Relaxed structures from a DFT study of the reaction OH* + H2O2 → OOH* + H2O (surface group's replacement) on hydroxylated bixbyite In2O3(111), with 3.4 bridging OH per nm²

They can include metastable forms and reference structures, such as a clean host or a free molecule. Learned potentials proposed many of the starting structures, and made any amorphous part.

A slab (H14In48O80), relaxed in r2SCAN+rVV10 with the first 49 atoms held:
142
Lattice="14.3236 0 0 -7.1618 12.4046 0 0 0 25" pbc="T T F"
H 4.276 0.312 6.001
H 11.913 3.546 6
H 5.291 8.563 6
H 0.086 6.326 6.257
H -1.729 9.163 6.256
H 1.632 9.319 6.257
O 4.125 0.157 6.938
O 12.12 3.493 6.937
O 5.232 8.755 6.94
O -0.043 6.332 7.211
O 1.694 9.202 7.211
O -1.659 9.272 7.21
O 3.449 5.996 7.622
O -3.697 6.417 7.621
O 0.241 12.394 7.621
O 8.838 3.029 7.812
O 5.363 3.233 7.812
O 7.277 6.14 7.812
O 10.528 0.131 7.859
O 2.008 3.218 7.858
O 8.942 9.053 7.859
In -1.904 5.331 8.169
In 3.492 8.091 8.17
In -1.595 11.385 8.169
In 3.666 1.933 8.328
In 7.031 1.986 8.265
In 10.812 2.209 8.328
In 9.084 5.096 8.264
In 5.364 5.319 8.264
In 7 8.26 8.328
In -0.003 8.269 8.389
In 1.7 5.216 8.525
In -3.497 8.32 8.525
In 1.79 11.269 8.525
In 0.347 2.245 8.673
In -5.394 10.978 8.673
In 5.04 11.583 8.672
O 1.87 0.644 8.817
O 12.826 1.298 8.816
O 6.782 10.46 8.818
O -0.257 4.351 9.133
O 3.517 10.007 9.134
O -3.268 10.448 9.133
O 5.279 0.783 9.196
O 11.002 4.181 9.196
O 5.197 7.437 9.195
O -1.653 7.294 9.305
O 1.667 7.327 9.305
O -0.021 10.185 9.306
O 7.318 2.261 10.321
O 5.454 4.943 10.324
O 8.724 5.213 10.331
O 10.551 1.844 10.527
O 3.477 2.346 10.524
O 7.447 8.217 10.526
O 1.938 4.879 10.689
O -3.908 8.279 10.689
O 1.965 11.645 10.695
O 0.291 2.021 10.847
O -5.559 11.136 10.851
O 5.254 11.645 10.852
In 2.055 0.869 11.167
In 5.403 1.299 11.196
In 12.538 1.346 11.159
In 10.505 4.053 11.205
In 5.563 7.072 11.204
In 6.885 10.187 11.167
In 0 4.14 11.314
In -3.575 10.329 11.321
In 3.565 10.325 11.328
In 7.163 4.138 11.365
In 8.758 1.201 11.457
In 3.819 4.222 11.456
In 1.789 6.924 11.457
In 8.904 6.99 11.461
In -2.056 7.398 11.456
In 0.273 10.488 11.457
O -0.295 6.249 11.777
O 1.904 9.01 11.785
O -1.606 9.527 11.775
O 5.194 9.042 11.945
O -3.268 12.385 11.946
O -1.934 3.383 11.95
O 6.872 0.083 12.093
O 10.847 5.931 12.135
O 3.769 6.407 12.118
O 5.604 3.046 12.377
O 8.892 3.322 12.376
O 6.995 6.034 12.378
O 12.652 0.941 13.304
O 1.647 0.977 13.312
O 7.18 10.48 13.317
O 9.126 0.836 13.478
O 0.266 3.943 13.494
O 3.329 4.063 13.459
O 9.026 7.482 13.463
O -3.865 10.19 13.503
O 3.594 10.65 13.533
O 0.384 10.283 13.696
O 1.494 6.956 13.805
O -1.858 7.626 13.812
In -0.35 6.033 13.957
In 2.084 9.048 14
In -1.718 9.69 13.973
In -1.69 3.053 14.111
In 5.37 9.393 14.107
In -3.679 12.335 14.106
In 7.162 12.399 14.213
In 7.279 0.037 14.261
In 3.514 6.038 14.32
In -3.666 6.351 14.326
In 10.859 0.178 14.421
In 8.966 2.961 14.446
In 5.231 3.161 14.447
In 1.895 2.929 14.463
In 7.285 6.286 14.451
In 8.765 9.292 14.466
O 3.831 8.097 14.724
O -2.007 5.05 14.782
O -1.789 11.625 14.768
O 7.057 2.124 14.896
O 8.965 5.048 14.897
O 5.483 5.22 14.897
O 3.677 1.831 15.041
O 10.89 2.249 15.046
O 6.932 8.299 15.054
O 0.024 1.937 15.402
O -5.499 11.407 15.406
O 5.457 11.483 15.41
O 2.191 4.765 15.71
O -4.112 8.109 15.722
O 1.837 11.946 15.831
O 1.506 9.506 16.213
H 1.587 10.565 16.159
O 0.065 9.293 16.301
H -0.116 1.944 16.355
H 5.517 11.374 16.365
H -5.417 11.524 16.358
H 8.919 0.089 16.62
H 2.438 4.694 16.636
H -4.339 7.903 16.634
H 0.024 8.79 17.125

A slab (H14In48O80), relaxed in r2SCAN+rVV10 with the first 49 atoms held:
142
Lattice="14.3236 0 0 -7.1618 12.4046 0 0 0 25" pbc="T T F"
H 4.276 0.312 6.001
H 11.913 3.546 6
H 5.291 8.563 6
H 0.086 6.326 6.257
H -1.729 9.163 6.256
H 1.632 9.319 6.257
O 4.125 0.157 6.938
O 12.12 3.493 6.937
O 5.232 8.755 6.94
O -0.043 6.332 7.211
O 1.694 9.202 7.211
O -1.659 9.272 7.21
O 3.449 5.996 7.622
O -3.697 6.417 7.621
O 0.241 12.394 7.621
O 8.838 3.029 7.812
O 5.363 3.233 7.812
O 7.277 6.14 7.812
O 10.528 0.131 7.859
O 2.008 3.218 7.858
O 8.942 9.053 7.859
In -1.904 5.331 8.169
In 3.492 8.091 8.17
In -1.595 11.385 8.169
In 3.666 1.933 8.328
In 7.031 1.986 8.265
In 10.812 2.209 8.328
In 9.084 5.096 8.264
In 5.364 5.319 8.264
In 7 8.26 8.328
In -0.003 8.269 8.389
In 1.7 5.216 8.525
In -3.497 8.32 8.525
In 1.79 11.269 8.525
In 0.347 2.245 8.673
In -5.394 10.978 8.673
In 5.04 11.583 8.672
O 1.87 0.644 8.817
O 12.826 1.298 8.816
O 6.782 10.46 8.818
O -0.257 4.351 9.133
O 3.517 10.007 9.134
O -3.268 10.448 9.133
O 5.279 0.783 9.196
O 11.002 4.181 9.196
O 5.197 7.437 9.195
O -1.653 7.294 9.305
O 1.667 7.327 9.305
O -0.021 10.185 9.306
O 7.315 2.261 10.321
O 5.452 4.944 10.325
O 8.722 5.214 10.329
O 10.553 1.843 10.523
O 3.476 2.344 10.528
O 7.447 8.22 10.526
O 1.94 4.88 10.688
O -3.906 8.279 10.69
O 1.962 11.644 10.695
O 0.293 2.018 10.848
O -5.557 11.139 10.851
O 5.252 11.644 10.853
In 2.057 0.869 11.176
In 5.399 1.305 11.194
In 12.54 1.344 11.16
In 10.505 4.052 11.204
In 5.561 7.073 11.206
In 6.884 10.188 11.169
In 0.003 4.137 11.313
In -3.576 10.332 11.313
In 3.562 10.324 11.334
In 8.76 1.204 11.447
In 7.162 4.142 11.364
In 3.817 4.224 11.461
In 1.788 6.927 11.461
In 8.903 6.991 11.462
In -2.056 7.387 11.453
In 0.274 10.485 11.456
O -0.292 6.243 11.775
O 1.895 9.015 11.797
O -1.606 9.527 11.764
O -1.933 3.381 11.946
O 5.192 9.043 11.947
O -3.259 12.385 11.96
O 6.865 0.079 12.09
O 10.841 5.929 12.132
O 3.768 6.408 12.121
O 5.604 3.049 12.376
O 8.89 3.322 12.37
O 6.998 6.039 12.377
O 12.655 0.94 13.306
O 1.654 0.97 13.319
O 7.182 10.481 13.317
O 9.129 0.836 13.463
O 0.269 3.933 13.49
O 3.329 4.062 13.465
O 9.031 7.489 13.464
O -3.861 10.199 13.499
O 3.586 10.651 13.537
O 0.367 10.285 13.714
O 1.492 6.96 13.802
O -1.855 7.611 13.788
In -1.744 9.67 13.944
In -0.343 6.023 13.961
In 2.069 9.052 14.024
In -1.687 3.051 14.107
In 5.364 9.395 14.111
In -3.664 12.326 14.122
In 7.281 0.059 14.235
In -7.159 12.398 14.216
In 3.511 6.042 14.327
In -3.664 6.348 14.325
In 10.857 0.18 14.428
In 8.97 2.966 14.44
In 5.23 3.171 14.447
In 1.898 2.92 14.466
In 7.287 6.291 14.452
In 8.762 9.294 14.47
O 3.823 8.101 14.73
O -2.005 5.046 14.774
O -1.76 11.583 14.831
O 7.058 2.127 14.884
O 8.965 5.05 14.888
O 5.485 5.226 14.892
O 3.693 1.82 15.034
O 10.889 2.254 15.038
O 6.928 8.301 15.048
O 0.032 1.933 15.406
O -5.487 11.401 15.409
O 5.463 11.479 15.409
O 2.193 4.761 15.69
O -4.095 8.12 15.689
O 1.893 12 15.84
H -0.216 10.37 16.116
O 1.53 9.552 16.232
H 1.741 10.575 16.211
H -0.104 1.94 16.36
H 5.521 11.366 16.364
H -5.412 11.508 16.363
O 0.1 9.535 16.513
H 8.992 0.165 16.615
H 2.297 4.777 16.646
H -4.157 8.004 16.641

A slab (H14In48O80), relaxed in r2SCAN+rVV10 with the first 49 atoms held:
142
Lattice="14.3236 0 0 -7.1618 12.4046 0 0 0 25" pbc="T T F"
H 4.276 0.312 6.001
H 11.913 3.546 6
H 5.291 8.563 6
H 0.086 6.326 6.257
H -1.729 9.163 6.256
H 1.632 9.319 6.257
O 4.125 0.157 6.938
O 12.12 3.493 6.937
O 5.232 8.755 6.94
O -0.043 6.332 7.211
O 1.694 9.202 7.21
O -1.659 9.272 7.21
O 3.449 5.996 7.622
O -3.696 6.416 7.621
O 0.241 12.394 7.621
O 8.838 3.029 7.812
O 5.363 3.233 7.812
O 7.277 6.14 7.812
O 10.528 0.13 7.859
O 2.008 3.218 7.858
O 8.942 9.052 7.859
In -1.904 5.331 8.169
In 3.492 8.091 8.17
In -1.595 11.385 8.169
In 3.666 1.933 8.328
In 7.031 1.986 8.265
In 10.812 2.209 8.328
In 9.084 5.096 8.264
In 5.364 5.319 8.264
In 7 8.26 8.328
In -0.003 8.269 8.389
In 1.7 5.216 8.525
In -3.497 8.32 8.525
In 1.79 11.269 8.525
In 0.347 2.245 8.673
In -5.394 10.978 8.673
In 5.04 11.583 8.672
O 1.87 0.644 8.817
O 12.826 1.298 8.816
O 6.782 10.46 8.818
O -0.257 4.351 9.133
O 3.517 10.007 9.134
O -3.268 10.448 9.133
O 5.279 0.783 9.196
O 11.002 4.181 9.196
O 5.198 7.437 9.195
O -1.653 7.294 9.305
O 1.667 7.327 9.305
O -0.021 10.185 9.306
O 7.316 2.254 10.323
O 5.454 4.944 10.325
O 8.723 5.213 10.33
O 10.552 1.843 10.524
O 3.477 2.344 10.522
O 7.448 8.218 10.526
O 1.941 4.882 10.688
O -3.906 8.279 10.689
O 1.96 11.642 10.694
O 0.291 2.021 10.847
O -5.56 11.139 10.847
O 5.253 11.645 10.851
In 2.054 0.871 11.168
In 5.407 1.292 11.199
In 12.537 1.345 11.163
In 10.505 4.052 11.206
In 5.566 7.071 11.204
In 6.885 10.188 11.162
In 0.001 4.14 11.313
In -3.58 10.332 11.312
In 3.563 10.329 11.327
In 7.164 4.137 11.366
In 8.759 1.2 11.456
In 3.82 4.217 11.453
In 1.79 6.926 11.456
In 8.905 6.99 11.464
In -2.054 7.395 11.457
In 0.268 10.489 11.463
O -0.289 6.25 11.778
O 1.889 9.019 11.794
O -1.607 9.531 11.771
O -1.933 3.384 11.947
O 5.191 9.041 11.943
O -3.268 12.386 11.945
O 6.87 0.067 12.109
O 10.848 5.932 12.134
O 3.77 6.413 12.123
O 5.604 3.042 12.375
O 8.891 3.322 12.373
O 6.998 6.035 12.376
O 12.651 0.938 13.308
O 1.645 0.977 13.313
O 7.185 10.488 13.308
O 9.129 0.828 13.463
O 0.268 3.943 13.49
O 3.325 4.052 13.452
O 9.03 7.485 13.465
O -3.879 10.199 13.489
O 3.591 10.639 13.526
O 1.508 6.963 13.803
O -1.848 7.627 13.807
O 0.361 10.258 13.773
In -0.338 6.031 13.96
In 2.082 9.054 13.999
In -1.759 9.695 13.956
In -1.689 3.056 14.108
In 5.382 9.417 14.092
In -3.682 12.341 14.108
In 7.161 12.403 14.22
In 7.292 0.03 14.286
In 3.515 6.016 14.313
In -3.662 6.35 14.329
In 10.852 0.178 14.439
In 8.967 2.959 14.443
In 5.235 3.154 14.448
In 1.893 2.924 14.466
In 7.288 6.287 14.45
In 8.76 9.295 14.468
O -2 5.055 14.774
O 3.859 8.078 14.751
O -1.797 11.624 14.774
O 7.059 2.121 14.89
O 8.966 5.049 14.887
O 5.485 5.215 14.885
O 3.677 1.832 15.04
O 10.891 2.262 15.033
O 6.923 8.303 15.04
O 0.024 1.939 15.404
O -5.501 11.404 15.405
O 5.456 11.468 15.397
O 2.192 4.769 15.688
O -4.1 8.124 15.694
O 1.905 12.041 15.821
H 3.511 8.672 16.233
O 1.835 9.545 16.209
H 1.863 10.575 16.164
H 5.456 11.313 16.349
H -0.116 1.945 16.357
H -5.428 11.517 16.359
H 9 0.159 16.628
H 2.326 4.772 16.639
H -4.185 7.999 16.643
O 3.066 9.241 16.933

A slab (H12In48O79), relaxed in r2SCAN+rVV10 with the first 49 atoms held:
139
Lattice="14.3236 0 0 -7.1618 12.4046 0 0 0 25" pbc="T T F"
H 4.276 0.312 6.001
H 11.913 3.546 6
H 5.291 8.563 6
H 0.086 6.326 6.257
H -1.729 9.163 6.256
H 1.632 9.319 6.257
O 4.125 0.157 6.938
O 12.12 3.493 6.937
O 5.232 8.755 6.94
O -0.043 6.332 7.211
O 1.694 9.202 7.211
O -1.659 9.272 7.21
O 3.449 5.996 7.622
O -3.697 6.417 7.621
O 0.241 12.394 7.621
O 8.838 3.029 7.812
O 5.363 3.233 7.812
O 7.277 6.14 7.812
O 10.528 0.131 7.859
O 2.008 3.218 7.858
O 8.942 9.053 7.859
In -1.904 5.331 8.169
In 3.492 8.091 8.17
In -1.595 11.385 8.169
In 3.666 1.933 8.328
In 7.031 1.986 8.265
In 10.812 2.209 8.328
In 9.084 5.096 8.264
In 5.364 5.319 8.264
In 7 8.26 8.328
In -0.003 8.269 8.389
In 1.7 5.216 8.525
In -3.497 8.32 8.525
In 1.79 11.269 8.525
In 0.347 2.245 8.673
In -5.394 10.978 8.673
In 5.04 11.583 8.672
O 1.87 0.644 8.817
O 12.826 1.298 8.816
O 6.782 10.46 8.818
O -0.257 4.351 9.133
O 3.517 10.007 9.134
O -3.268 10.448 9.133
O 5.279 0.783 9.196
O 11.002 4.181 9.196
O 5.197 7.437 9.195
O -1.653 7.294 9.305
O 1.667 7.327 9.305
O -0.021 10.185 9.306
O 7.324 2.227 10.335
O 5.45 4.941 10.329
O 8.719 5.183 10.333
O 10.548 1.832 10.548
O 3.484 2.354 10.526
O 7.448 8.208 10.526
O 1.948 4.903 10.693
O -3.925 8.26 10.678
O 1.952 11.644 10.7
O 0.305 2.033 10.841
O -5.566 11.146 10.841
O 5.262 11.651 10.846
In 12.559 1.357 11.14
In 2.066 0.878 11.161
In 5.414 1.288 11.202
In 10.498 4.027 11.208
In 5.569 7.068 11.206
In 6.887 10.183 11.165
In 0.013 4.159 11.31
In -3.596 10.326 11.297
In 3.573 10.326 11.313
In 7.159 4.115 11.364
In -2.071 7.378 11.447
In 8.759 1.174 11.515
In 3.817 4.23 11.469
In 1.795 6.959 11.476
In 8.898 6.968 11.46
In 0.249 10.458 11.451
O -1.649 9.516 11.736
O -0.284 6.267 11.777
O 1.913 9.043 11.808
O -1.919 3.396 11.937
O 5.203 9.037 11.945
O -3.262 12.383 11.941
O 6.876 0.052 12.125
O 10.833 5.907 12.128
O 3.772 6.433 12.139
O 5.602 3.037 12.386
O 8.887 3.271 12.387
O 6.999 6.016 12.372
O 1.669 1 13.304
O 12.725 0.965 13.276
O 7.198 10.48 13.305
O 0.288 3.97 13.483
O 3.338 4.098 13.474
O 9.021 7.46 13.468
O -3.919 10.197 13.462
O 3.644 10.695 13.475
O 9.113 0.775 13.582
O 0.242 10.139 13.677
O 1.488 7.038 13.834
O -1.896 7.598 13.781
In -1.843 9.655 13.932
In -0.329 6.062 13.961
In -1.653 3.086 14.096
In 2.076 9.209 14.053
In 5.367 9.411 14.104
In -3.684 12.352 14.102
In -7.112 12.402 14.209
In 10.977 0.216 14.346
In 3.49 6.096 14.33
In 10.655 6.324 14.321
In 0.084 12.345 14.287
In 7.286 6.276 14.446
In 8.953 2.929 14.462
In 1.909 2.956 14.469
In 5.238 3.176 14.458
In 8.745 9.282 14.455
O -1.982 5.067 14.787
O 3.772 8.187 14.779
O -1.839 11.576 14.784
O 7.045 2.079 14.906
O 8.96 5.023 14.887
O 5.469 5.247 14.899
O 3.683 1.849 15.041
O 10.923 2.275 14.991
O 6.913 8.291 15.032
O 0.045 1.955 15.393
O -5.467 11.415 15.4
O 5.537 11.478 15.366
O 1.517 11.089 15.596
O 2.177 4.804 15.702
O -4.099 8.136 15.681
O 2.675 11.799 16.191
H -0.097 1.97 16.346
H 5.516 11.382 16.323
H -5.394 11.549 16.35
H 2.355 4.777 16.646
H -4.181 8.033 16.633
H 9.408 0.006 16.803

A slab (H12In48O79), relaxed in r2SCAN+rVV10 with the first 49 atoms held:
139
Lattice="14.3236 0 0 -7.1618 12.4046 0 0 0 25" pbc="T T F"
H 4.276 0.312 6.001
H 11.913 3.546 6
H 5.291 8.563 6
H 0.086 6.326 6.257
H -1.729 9.163 6.256
H 1.632 9.319 6.257
O 4.125 0.157 6.938
O 12.12 3.493 6.937
O 5.232 8.755 6.94
O -0.043 6.332 7.211
O 1.694 9.202 7.211
O -1.659 9.272 7.21
O 3.449 5.996 7.622
O -3.697 6.417 7.621
O 0.241 12.394 7.621
O 8.838 3.029 7.812
O 5.363 3.233 7.812
O 7.277 6.14 7.812
O 10.528 0.131 7.859
O 2.008 3.218 7.858
O 8.942 9.053 7.859
In -1.904 5.331 8.169
In 3.492 8.091 8.17
In -1.595 11.385 8.169
In 3.666 1.933 8.328
In 7.031 1.986 8.265
In 10.812 2.209 8.328
In 9.084 5.096 8.264
In 5.364 5.319 8.264
In 7 8.26 8.328
In -0.003 8.269 8.389
In 1.7 5.216 8.525
In -3.497 8.32 8.525
In 1.79 11.269 8.525
In 0.347 2.245 8.673
In -5.394 10.978 8.673
In 5.04 11.583 8.672
O 1.87 0.644 8.817
O 12.826 1.298 8.816
O 6.782 10.46 8.818
O -0.257 4.351 9.133
O 3.517 10.007 9.134
O -3.268 10.448 9.133
O 5.279 0.783 9.196
O 11.002 4.181 9.196
O 5.197 7.437 9.195
O -1.653 7.294 9.305
O 1.667 7.327 9.305
O -0.021 10.185 9.306
O 7.325 2.225 10.336
O 5.451 4.942 10.329
O 8.718 5.179 10.334
O 3.484 2.354 10.524
O 7.449 8.206 10.526
O 10.547 1.831 10.551
O 1.95 4.904 10.692
O -3.927 8.258 10.677
O 1.952 11.646 10.703
O 0.305 2.033 10.841
O -5.567 11.145 10.841
O 5.264 11.65 10.845
In 12.559 1.357 11.139
In 2.066 0.879 11.158
In 5.415 1.287 11.202
In 10.496 4.022 11.209
In 5.571 7.065 11.204
In 6.887 10.18 11.163
In 0.014 4.161 11.308
In -3.598 10.325 11.295
In 3.576 10.331 11.313
In 7.16 4.111 11.366
In -2.072 7.377 11.446
In 8.758 1.173 11.526
In 3.817 4.229 11.469
In 1.797 6.961 11.474
In 8.899 6.965 11.461
In 0.246 10.462 11.452
O -1.652 9.516 11.733
O -0.282 6.27 11.775
O 1.919 9.047 11.806
O -1.917 3.396 11.933
O 5.202 9.034 11.942
O -3.263 12.382 11.939
O 6.875 0.054 12.133
O 10.833 5.905 12.127
O 3.773 6.436 12.142
O 5.595 3.041 12.381
O 8.886 3.267 12.394
O 7 6.014 12.373
O 1.668 1 13.301
O 12.724 0.96 13.274
O 7.197 10.475 13.305
O 0.29 3.973 13.48
O 3.335 4.102 13.474
O 9.021 7.457 13.47
O -3.922 10.197 13.46
O 3.665 10.698 13.481
O 9.109 0.766 13.595
O 0.236 10.133 13.669
O 1.49 7.04 13.831
O -1.898 7.598 13.777
In -1.847 9.655 13.929
In -0.328 6.065 13.958
In 2.076 9.213 14.039
In -1.65 3.09 14.091
In 5.372 9.401 14.097
In -3.686 12.353 14.099
In -7.112 12.401 14.199
In 3.489 6.1 14.33
In 10.656 6.319 14.321
In 0.077 12.348 14.305
In 10.978 0.221 14.355
In 7.289 6.271 14.447
In 8.951 2.919 14.475
In 1.908 2.957 14.468
In 5.233 3.18 14.455
In 8.747 9.279 14.455
O -1.977 5.07 14.789
O 3.768 8.196 14.794
O -1.845 11.573 14.785
O 7.032 2.085 14.888
O 8.961 5.019 14.889
O 5.465 5.252 14.897
O 3.678 1.85 15.039
O 10.931 2.282 14.973
O 6.913 8.289 15.037
O 0.046 1.957 15.389
O -5.471 11.414 15.399
O 5.548 11.485 15.393
O 1.506 11.073 15.572
O 2.172 4.81 15.701
O -4.096 8.136 15.68
O 2.567 11.912 16.18
H -0.098 1.98 16.341
H 5.657 11.414 16.346
H -5.387 11.556 16.348
H 2.353 4.78 16.645
H -4.172 8.037 16.633
H 2.932 11.303 16.833

A slab (H12In48O79), relaxed in r2SCAN+rVV10 with the first 49 atoms held:
139
Lattice="14.3236 0 0 -7.1618 12.4046 0 0 0 25" pbc="T T F"
H 4.276 0.312 6.001
H 11.913 3.546 6
H 5.291 8.563 6
H 0.086 6.326 6.257
H -1.729 9.163 6.256
H 1.632 9.319 6.257
O 4.125 0.157 6.938
O 12.12 3.493 6.937
O 5.232 8.755 6.94
O -0.043 6.332 7.211
O 1.694 9.202 7.21
O -1.659 9.272 7.21
O 3.449 5.996 7.622
O -3.696 6.416 7.621
O 0.241 12.394 7.621
O 8.838 3.029 7.812
O 5.363 3.233 7.812
O 7.277 6.14 7.812
O 10.528 0.13 7.859
O 2.008 3.218 7.858
O 8.942 9.052 7.859
In -1.904 5.331 8.169
In 3.492 8.091 8.17
In -1.595 11.385 8.169
In 3.666 1.933 8.328
In 7.031 1.986 8.265
In 10.812 2.209 8.328
In 9.084 5.096 8.264
In 5.364 5.319 8.264
In 7 8.26 8.328
In -0.003 8.269 8.389
In 1.7 5.216 8.525
In -3.497 8.32 8.525
In 1.79 11.269 8.525
In 0.347 2.245 8.673
In -5.394 10.978 8.673
In 5.04 11.583 8.672
O 1.87 0.644 8.817
O 12.826 1.298 8.816
O 6.782 10.46 8.818
O -0.257 4.351 9.133
O 3.517 10.007 9.134
O -3.268 10.448 9.133
O 5.279 0.783 9.196
O 11.002 4.181 9.196
O 5.198 7.437 9.195
O -1.653 7.294 9.305
O 1.667 7.327 9.305
O -0.021 10.185 9.306
O 7.322 2.23 10.337
O 5.449 4.94 10.327
O 8.72 5.182 10.335
O 10.544 1.831 10.545
O 3.471 2.354 10.522
O 7.465 8.201 10.514
O 1.935 4.903 10.694
O -3.905 8.271 10.689
O 1.953 11.649 10.701
O 0.294 2.029 10.843
O -5.558 11.14 10.841
O 5.273 11.645 10.836
In 2.052 0.874 11.161
In 5.394 1.303 11.193
In 12.544 1.342 11.158
In 10.496 4.028 11.208
In 5.573 7.055 11.201
In 6.895 10.175 11.157
In 0.001 4.15 11.312
In -3.583 10.331 11.305
In 3.584 10.316 11.291
In 7.16 4.113 11.37
In 8.762 1.18 11.519
In 3.805 4.234 11.463
In 1.782 6.961 11.479
In 8.908 6.97 11.459
In -2.061 7.384 11.456
In 0.267 10.479 11.461
O -0.289 6.261 11.784
O 1.89 9.053 11.816
O -1.61 9.529 11.771
O -1.93 3.384 11.942
O 5.219 9.017 11.922
O -3.272 12.388 11.948
O 6.847 0.057 12.107
O 10.839 5.912 12.128
O 3.761 6.436 12.129
O 5.579 3.049 12.376
O 8.889 3.272 12.396
O 7.001 6.011 12.374
O 12.663 0.943 13.299
O 1.636 0.988 13.301
O 7.204 10.476 13.297
O 3.696 10.676 13.4
O 0.263 3.957 13.487
O 3.308 4.103 13.468
O 9.025 7.462 13.463
O -3.898 10.187 13.468
O 9.06 0.766 13.591
O 1.479 7.048 13.832
O -1.878 7.613 13.801
O 0.317 10.249 13.812
In -1.8 9.675 13.948
In -0.332 6.047 13.968
In 2.126 9.231 14.04
In -1.693 3.055 14.102
In 5.386 9.403 14.085
In -3.723 12.347 14.104
In -7.158 12.396 14.204
In 7.146 0.058 14.26
In 3.471 6.105 14.324
In 10.652 6.328 14.324
In 10.887 0.143 14.428
In 5.188 3.211 14.445
In 7.28 6.277 14.448
In 1.879 2.95 14.466
In 8.942 2.928 14.48
In 8.754 9.281 14.452
O -1.998 5.053 14.777
O 3.789 8.183 14.769
O -1.87 11.595 14.806
O 6.992 2.15 14.878
O 8.952 5.028 14.893
O 5.444 5.272 14.89
O 3.653 1.851 15.032
O 10.887 2.236 15.011
O 6.923 8.291 15.035
O 0.022 1.944 15.396
O -5.486 11.409 15.393
O 5.512 11.44 15.377
O 2.149 4.811 15.691
O -4.101 8.126 15.693
O 2.476 11.193 15.722
O 1.292 11.969 16.132
H -0.122 1.952 16.348
H 5.507 11.32 16.333
H -5.408 11.534 16.345
H 2.307 4.794 16.639
H -4.243 7.981 16.632
H 0.918 11.407 16.822

A slab (H12In48O79), relaxed in r2SCAN+rVV10 with the first 49 atoms held:
139
Lattice="14.3236 0 0 -7.1618 12.4046 0 0 0 25" pbc="T T F"
H 4.276 0.312 6.001
H 11.913 3.546 6
H 5.291 8.563 6
H 0.086 6.326 6.257
H -1.729 9.163 6.256
H 1.632 9.319 6.257
O 4.125 0.157 6.938
O 12.12 3.493 6.937
O 5.232 8.755 6.94
O -0.043 6.332 7.211
O 1.694 9.202 7.21
O -1.659 9.272 7.21
O 3.449 5.996 7.622
O -3.696 6.416 7.621
O 0.241 12.394 7.621
O 8.838 3.029 7.812
O 5.363 3.233 7.812
O 7.277 6.14 7.812
O 10.528 0.13 7.859
O 2.008 3.218 7.858
O 8.942 9.052 7.859
In -1.904 5.331 8.169
In 3.492 8.091 8.17
In -1.595 11.385 8.169
In 3.666 1.933 8.328
In 7.031 1.986 8.265
In 10.812 2.209 8.328
In 9.084 5.096 8.264
In 5.364 5.319 8.264
In 7 8.26 8.328
In -0.003 8.269 8.389
In 1.7 5.216 8.525
In -3.497 8.32 8.525
In 1.79 11.269 8.525
In 0.347 2.245 8.673
In -5.394 10.978 8.673
In 5.04 11.583 8.672
O 1.87 0.644 8.817
O 12.826 1.298 8.816
O 6.782 10.46 8.818
O -0.257 4.351 9.133
O 3.517 10.007 9.134
O -3.268 10.448 9.133
O 5.279 0.783 9.196
O 11.002 4.181 9.196
O 5.198 7.437 9.195
O -1.653 7.294 9.305
O 1.667 7.327 9.305
O -0.021 10.185 9.306
O 7.316 2.244 10.329
O 5.45 4.943 10.327
O 8.72 5.205 10.329
O 10.55 1.84 10.532
O 3.478 2.345 10.524
O 7.451 8.214 10.523
O 1.94 4.888 10.69
O -3.909 8.276 10.688
O 1.959 11.645 10.697
O 0.295 2.024 10.845
O -5.561 11.14 10.847
O 5.261 11.646 10.846
In 2.057 0.873 11.167
In 5.41 1.288 11.201
In 12.542 1.347 11.158
In 10.502 4.045 11.206
In 5.564 7.068 11.204
In 6.886 10.183 11.166
In 0.004 4.144 11.312
In -3.584 10.331 11.309
In 3.573 10.328 11.315
In 7.16 4.131 11.366
In 8.759 1.197 11.475
In 3.816 4.221 11.46
In 1.788 6.937 11.464
In 8.902 6.984 11.461
In -2.059 7.389 11.453
In 0.27 10.477 11.458
O -0.288 6.256 11.779
O 1.896 9.028 11.796
O -1.612 9.527 11.764
O -1.929 3.387 11.942
O 5.199 9.034 11.941
O -3.265 12.383 11.948
O 6.872 0.053 12.117
O 10.843 5.926 12.131
O 3.763 6.419 12.126
O 5.598 3.04 12.376
O 8.888 3.318 12.379
O 6.995 6.029 12.376
O 12.664 0.943 13.298
O 1.649 0.98 13.31
O 7.184 10.48 13.312
O 9.114 0.843 13.502
O 0.27 3.95 13.49
O 3.326 4.072 13.462
O 9.025 7.479 13.463
O -3.888 10.196 13.484
O 3.622 10.663 13.48
O 1.486 6.997 13.831
O -1.869 7.62 13.804
O 0.343 10.216 13.775
In -1.78 9.684 13.942
In -0.344 6.037 13.958
In 2.11 9.112 14.01
In -1.685 3.059 14.103
In 5.366 9.402 14.105
In -3.683 12.342 14.109
In -7.157 12.4 14.212
In 7.286 0.001 14.286
In 3.503 6.051 14.323
In 10.653 6.342 14.325
In 10.873 0.179 14.421
In 5.232 3.161 14.449
In 7.282 6.283 14.45
In 1.895 2.934 14.465
In 8.959 2.952 14.456
In 8.752 9.29 14.462
O -2.002 5.056 14.777
O 3.81 8.118 14.752
O -1.803 11.604 14.783
O 7.047 2.106 14.888
O 8.959 5.044 14.892
O 5.475 5.225 14.892
O 3.675 1.835 15.04
O 10.898 2.262 15.018
O 6.92 8.296 15.044
O 0.029 1.94 15.399
O -5.493 11.406 15.402
O 5.468 11.468 15.393
O 2.183 4.776 15.705
O -4.107 8.126 15.7
O 1.965 11.872 15.725
O 2.201 10.457 16.049
H 5.491 11.353 16.349
H -0.116 1.95 16.351
H -5.418 11.524 16.355
H 2.402 4.72 16.639
H -4.257 7.969 16.637
H 1.615 10.336 16.806
